First-principles data

Task: estimate the scalar-relativistic ωB97M-V result for a single gas-phase pair of neutral P and Sc atoms (CM-frame energies, classical scattering off the repulsive wall of the lowest electronic state found) (remark: not checked against measurements).
Answer: momentum-transport cross section for collisions at 100 eV 3.26 Å², momentum-transport cross section for collisions at 300 eV 1.91 Å², momentum-transport cross section for collisions at 1000 eV 0.840 Å² and momentum-transport cross section for collisions at 3000 eV 0.369 Å²

Q: What does scalar-relativistic PBE0 give for a single gas-phase pair of neutral Zr and Bi atoms (CM-frame energies, classical scattering off the repulsive wall of the lowest electronic state found) (remark: not checked against measurements)?
A: The momentum-transport cross section for collisions at 100 eV is 5.90 Å², the momentum-transport cross section for collisions at 300 eV is 3.72 Å², the momentum-transport cross section for collisions at 1000 eV is 2.10 Å² and the momentum-transport cross section for collisions at 3000 eV is 1.16 Å².

Q: What does scalar-relativistic PBE0 give for a single gas-phase pair of neutral Ca and Br atoms (CM-frame energies, classical scattering off the repulsive wall of the lowest electronic state found) (remark: not checked against measurements)?
A: The momentum-transport cross section for collisions at 100 eV is 4.24 Å², the momentum-transport cross section for collisions at 300 eV is 2.46 Å², the momentum-transport cross section for collisions at 1000 eV is 1.18 Å² and the momentum-transport cross section for collisions at 3000 eV is 0.578 Å².

Q: What does scalar-relativistic ωB97M-V give for a single gas-phase pair of neutral Zr and Re atoms (CM-frame energies, classical scattering off the repulsive wall of the lowest electronic state found) (remark: not checked against measurements)?
A: The momentum-transport cross section for collisions at 100 eV is 4.71 Å², the momentum-transport cross section for collisions at 300 eV is 3.21 Å², the momentum-transport cross section for collisions at 1000 eV is 1.90 Å² and the momentum-transport cross section for collisions at 3000 eV is 1.06 Å².

Task: estimate the scalar-relativistic CCSD(T) result for a single gas-phase pair of neutral Al and Ir atoms (CM-frame energies, classical scattering off the repulsive wall of the lowest electronic state found) (remark: not checked against measurements).
Answer: momentum-transport cross section for collisions at 100 eV 3.86 Å² and momentum-transport cross section for collisions at 300 eV 2.39 Å²

Q: What does scalar-relativistic Hartree-Fock give for a single gas-phase pair of neutral Se and Ta atoms (CM-frame energies, classical scattering off the repulsive wall of the lowest electronic state found) (remark: not checked against measurements)?
A: The momentum-transport cross section for collisions at 100 eV is 4.89 Å², the momentum-transport cross section for collisions at 300 eV is 3.08 Å², the momentum-transport cross section for collisions at 1000 eV is 1.72 Å² and the momentum-transport cross section for collisions at 3000 eV is 0.961 Å².

Task: estimate the scalar-relativistic MP2 result for a single gas-phase pair of neutral Li and Kr atoms (CM-frame energies, classical scattering off the repulsive wall of the lowest electronic state found) (remark: not checked against measurements).
Answer: momentum-transport cross section for collisions at 100 eV 2.06 Å², momentum-transport cross section for collisions at 300 eV 0.991 Å², momentum-transport cross section for collisions at 1000 eV 0.395 Å² and momentum-transport cross section for collisions at 3000 eV 0.143 Å²

Task: estimate the scalar-relativistic CCSD(T) result for a single gas-phase pair of neutral Be and Au atoms (CM-frame energies, classical scattering off the repulsive wall of the lowest electronic state found) (remark: not checked against measurements).
Answer: momentum-transport cross section for collisions at 100 eV 2.53 Å², momentum-transport cross section for collisions at 300 eV 1.43 Å², momentum-transport cross section for collisions at 1000 eV 0.659 Å² and momentum-transport cross section for collisions at 3000 eV 0.291 Å²

Q: What does scalar-relativistic ωB97M-V give for a single gas-phase pair of neutral Y and Ta atoms (CM-frame energies, classical scattering off the repulsive wall of the lowest electronic state found) (remark: not checked against measurements)?
A: The momentum-transport cross section for collisions at 100 eV is 4.96 Å², the momentum-transport cross section for collisions at 300 eV is 3.23 Å², the momentum-transport cross section for collisions at 1000 eV is 1.85 Å² and the momentum-transport cross section for collisions at 3000 eV is 1.03 Å².

Q: What does scalar-relativistic ωB97M-V give for a single gas-phase pair of neutral Tc and Rh atoms (CM-frame energies, classical scattering off the repulsive wall of the lowest electronic state found) (remark: not checked against measurements)?
A: The momentum-transport cross section for collisions at 100 eV is 4.45 Å², the momentum-transport cross section for collisions at 300 eV is 3.00 Å², the momentum-transport cross section for collisions at 1000 eV is 1.79 Å² and the momentum-transport cross section for collisions at 3000 eV is 0.968 Å².

Q: What does scalar-relativistic LDA give for an isolated pair of neutral Mo and Ag atoms (lowest electronic state found, classical scattering by the repulsive part of the potential, by centre-of-mass energy) (remark: not checked against measurements)?
A: The momentum-transport cross section for collisions at 100 eV is 4.79 Å², the momentum-transport cross section for collisions at 300 eV is 3.10 Å², the momentum-transport cross section for collisions at 1000 eV is 1.80 Å² and the momentum-transport cross section for collisions at 3000 eV is 0.979 Å².

Task: estimate the scalar-relativistic r²SCAN result for a single gas-phase pair of neutral H and Rb atoms (CM-frame energies, classical scattering off the repulsive wall of the lowest electronic state found) (remark: not checked against measurements).
Answer: momentum-transport cross section for collisions at 100 eV 1.08 Å², momentum-transport cross section for collisions at 300 eV 0.458 Å², momentum-transport cross section for collisions at 1000 eV 0.151 Å² and momentum-transport cross section for collisions at 3000 eV 0.0479 Å²

Task: estimate the scalar-relativistic MP2 result for a single gas-phase pair of neutral Cr and Sn atoms (CM-frame energies, classical scattering off the repulsive wall of the lowest electronic state found) (remark: not checked against measurements; less sure, as one determinant describes the pair poorly).
Answer: momentum-transport cross section for collisions at 100 eV 4.56 Å², momentum-transport cross section for collisions at 300 eV 2.75 Å², momentum-transport cross section for collisions at 1000 eV 1.44 Å² and momentum-transport cross section for collisions at 3000 eV 0.759 Å²

Q: What does scalar-relativistic MP2 give for a single gas-phase pair of neutral O and As atoms (CM-frame energies, classical scattering off the repulsive wall of the lowest electronic state found) (remark: not checked against measurements)?
A: The momentum-transport cross section for collisions at 100 eV is 2.46 Å², the momentum-transport cross section for collisions at 300 eV is 1.46 Å², the momentum-transport cross section for collisions at 1000 eV is 0.680 Å² and the momentum-transport cross section for collisions at 3000 eV is 0.305 Å².

Task: estimate the scalar-relativistic LDA result for an isolated pair of neutral Ne and Mn atoms (lowest electronic state found, classical scattering by the repulsive part of the potential, by centre-of-mass energy) (remark: not checked against measurements).
Answer: momentum-transport cross section for collisions at 100 eV 2.52 Å², momentum-transport cross section for collisions at 300 eV 1.36 Å², momentum-transport cross section for collisions at 1000 eV 0.653 Å² and momentum-transport cross section for collisions at 3000 eV 0.295 Å²

Q: What does scalar-relativistic PBE0 give for a single gas-phase pair of neutral S and Pb atoms (CM-frame energies, classical scattering off the repulsive wall of the lowest electronic state found) (remark: not checked against measurements)?
A: The momentum-transport cross section for collisions at 100 eV is 4.47 Å², the momentum-transport cross section for collisions at 300 eV is 2.75 Å², the momentum-transport cross section for collisions at 1000 eV is 1.48 Å² and the momentum-transport cross section for collisions at 3000 eV is 0.753 Å².

Q: What does scalar-relativistic Hartree-Fock give for a single gas-phase pair of neutral P and Zn atoms (CM-frame energies, classical scattering off the repulsive wall of the lowest electronic state found) (remark: not checked against measurements)?
A: The momentum-transport cross section for collisions at 100 eV is 3.05 Å², the momentum-transport cross section for collisions at 300 eV is 1.80 Å², the momentum-transport cross section for collisions at 1000 eV is 0.933 Å² and the momentum-transport cross section for collisions at 3000 eV is 0.436 Å².

Task: estimate the scalar-relativistic MP2 result for a single gas-phase pair of neutral N and Ir atoms (CM-frame energies, classical scattering off the repulsive wall of the lowest electronic state found) (remark: not checked against measurements; far from CCSD(T), as second order isn't enough).
Answer: momentum-transport cross section for collisions at 100 eV 2.60 Å², momentum-transport cross section for collisions at 300 eV 1.67 Å², momentum-transport cross section for collisions at 1000 eV 0.881 Å² and momentum-transport cross section for collisions at 3000 eV 0.422 Å²

Q: What does scalar-relativistic LDA give for a single gas-phase pair of neutral Cr and Ba atoms (CM-frame energies, classical scattering off the repulsive wall of the lowest electronic state found) (remark: not checked against measurements)?
A: The momentum-transport cross section for collisions at 100 eV is 4.38 Å², the momentum-transport cross section for collisions at 300 eV is 2.75 Å², the momentum-transport cross section for collisions at 1000 eV is 1.48 Å² and the momentum-transport cross section for collisions at 3000 eV is 0.780 Å².

Task: estimate the scalar-relativistic PBE0 result for a single gas-phase pair of neutral Cu and Sb atoms (CM-frame energies, classical scattering off the repulsive wall of the lowest electronic state found) (remark: not checked against measurements).
Answer: momentum-transport cross section for collisions at 100 eV 4.36 Å², momentum-transport cross section for collisions at 300 eV 2.82 Å², momentum-transport cross section for collisions at 1000 eV 1.54 Å² and momentum-transport cross section for collisions at 3000 eV 0.816 Å²

Task: estimate the scalar-relativistic r²SCAN result for a single gas-phase pair of neutral P and Y atoms (CM-frame energies, classical scattering off the repulsive wall of the lowest electronic state found) (remark: not checked against measurements).
Answer: momentum-transport cross section for collisions at 100 eV 3.97 Å², momentum-transport cross section for collisions at 300 eV 2.34 Å², momentum-transport cross section for collisions at 1000 eV 1.11 Å² and momentum-transport cross section for collisions at 3000 eV 0.528 Å²

Task: estimate the scalar-relativistic r²SCAN result for a single gas-phase pair of neutral B and W atoms (CM-frame energies, classical scattering off the repulsive wall of the lowest electronic state found) (remark: not checked against measurements).
Answer: momentum-transport cross section for collisions at 100 eV 2.50 Å², momentum-transport cross section for collisions at 300 eV 1.47 Å², momentum-transport cross section for collisions at 1000 eV 0.710 Å² and momentum-transport cross section for collisions at 3000 eV 0.324 Å²

Task: estimate the scalar-relativistic PBE0 result for a single gas-phase pair of neutral Ar and Pt atoms (CM-frame energies, classical scattering off the repulsive wall of the lowest electronic state found) (remark: not checked against measurements).
Answer: momentum-transport cross section for collisions at 100 eV 4.19 Å², momentum-transport cross section for collisions at 300 eV 2.65 Å², momentum-transport cross section for collisions at 1000 eV 1.47 Å² and momentum-transport cross section for collisions at 3000 eV 0.761 Å²

Task: estimate the scalar-relativistic CCSD(T) result for a single gas-phase pair of neutral Li and Y atoms (CM-frame energies, classical scattering off the repulsive wall of the lowest electronic state found) (remark: not checked against measurements; less sure, as one determinant describes the pair poorly).
Answer: momentum-transport cross section for collisions at 100 eV 2.10 Å², momentum-transport cross section for collisions at 300 eV 1.04 Å², momentum-transport cross section for collisions at 1000 eV 0.429 Å² and momentum-transport cross section for collisions at 3000 eV 0.156 Å²

Task: estimate the scalar-relativistic CCSD(T) result for a single gas-phase pair of neutral Pd and Os atoms (CM-frame energies, classical scattering off the repulsive wall of the lowest electronic state found) (remark: not checked against measurements; less sure, as one determinant describes the pair poorly).
Answer: momentum-transport cross section for collisions at 100 eV 4.99 Å²

Task: estimate the scalar-relativistic PBE0 result for an isolated pair of neutral Fe and Bi atoms (lowest electronic state found, classical scattering by the repulsive part of the potential, by centre-of-mass energy) (remark: not checked against measurements).
Answer: momentum-transport cross section for collisions at 100 eV 4.86 Å², momentum-transport cross section for collisions at 300 eV 3.06 Å², momentum-transport cross section for collisions at 1000 eV 1.69 Å² and momentum-transport cross section for collisions at 3000 eV 0.927 Å²

Q: What does scalar-relativistic PBE0 give for a single gas-phase pair of neutral F and K atoms (CM-frame energies, classical scattering off the repulsive wall of the lowest electronic state found) (remark: not checked against measurements)?
A: The momentum-transport cross section for collisions at 100 eV is 2.22 Å², the momentum-transport cross section for collisions at 300 eV is 1.28 Å², the momentum-transport cross section for collisions at 1000 eV is 0.594 Å² and the momentum-transport cross section for collisions at 3000 eV is 0.236 Å².

Task: estimate the scalar-relativistic r²SCAN result for an isolated pair of neutral Ti and Nb atoms (lowest electronic state found, classical scattering by the repulsive part of the potential, by centre-of-mass energy) (remark: not checked against measurements).
Answer: momentum-transport cross section for collisions at 100 eV 3.73 Å², momentum-transport cross section for collisions at 300 eV 2.39 Å², momentum-transport cross section for collisions at 1000 eV 1.32 Å² and momentum-transport cross section for collisions at 3000 eV 0.656 Å²

Task: estimate the scalar-relativistic ωB97M-V result for a single gas-phase pair of neutral C and Cl atoms (CM-frame energies, classical scattering off the repulsive wall of the lowest electronic state found) (remark: not checked against measurements).
Answer: momentum-transport cross section for collisions at 100 eV 2.01 Å², momentum-transport cross section for collisions at 300 eV 1.06 Å², momentum-transport cross section for collisions at 1000 eV 0.423 Å² and momentum-transport cross section for collisions at 3000 eV 0.161 Å²

Q: What does scalar-relativistic PBE0 give for a single gas-phase pair of neutral Zn and Ge atoms (CM-frame energies, classical scattering off the repulsive wall of the lowest electronic state found) (remark: not checked against measurements)?
A: The momentum-transport cross section for collisions at 100 eV is 3.65 Å², the momentum-transport cross section for collisions at 300 eV is 2.33 Å², the momentum-transport cross section for collisions at 1000 eV is 1.27 Å² and the momentum-transport cross section for collisions at 3000 eV is 0.646 Å².

Task: estimate the scalar-relativistic Hartree-Fock result for a single gas-phase pair of neutral He and La atoms (CM-frame energies, classical scattering off the repulsive wall of the lowest electronic state found) (remark: not checked against measurements).
Answer: momentum-transport cross section for collisions at 100 eV 2.02 Å², momentum-transport cross section for collisions at 300 eV 1.01 Å², momentum-transport cross section for collisions at 1000 eV 0.396 Å² and momentum-transport cross section for collisions at 3000 eV 0.149 Å²

Q: What does scalar-relativistic PBE0 give for a single gas-phase pair of neutral Mg and P atoms (CM-frame energies, classical scattering off the repulsive wall of the lowest electronic state found) (remark: not checked against measurements)?
A: The momentum-transport cross section for collisions at 100 eV is 2.61 Å², the momentum-transport cross section for collisions at 300 eV is 1.40 Å², the momentum-transport cross section for collisions at 1000 eV is 0.636 Å² and the momentum-transport cross section for collisions at 3000 eV is 0.250 Å².